Calculated properties

PBEsol run on rhombohedral In3NO3 in R-3m, #166 finished: lowest optical phonon at the zone centre (negative if imaginary) = 69.52 cm⁻¹, mean lattice thermal conductivity at 300 K = 18.08 W/(m K), lattice thermal conductivity across the c axis at 300 K = 17.34 W/(m K), lattice thermal conductivity along the c axis at 300 K = 19.56 W/(m K), mean lattice thermal conductivity at 300 K with a single isotope of each element = 18.10 W/(m K)
r2SCAN run on tetragonal Ba2Cl2FH in P-4m2, #115, lattice parameters set to Sr2HFCl2 values finished: lowest optical phonon at the zone centre (negative if imaginary) = 88.06 cm⁻¹, mean electronic relative permittivity = 3.439, long-wavelength refractive index (mean over directions) = 1.854, birefringence (extraordinary less ordinary index) = 0.001
PBEsol run on tetragonal F4Fr5H in I4/m, #87 finished: lowest optical phonon at the zone centre (negative if imaginary) = 37.32 cm⁻¹, mean electronic relative permittivity = 2.859, long-wavelength refractive index (mean over directions) = 1.691, birefringence (extraordinary less ordinary index) = 0.015
HSE06 run on monoclinic HgLi2SeSnTe3 in Cm, #8, uniaxial [010] strain of +0.8% finished: lowest optical phonon at the zone centre (negative if imaginary) = 34.70 cm⁻¹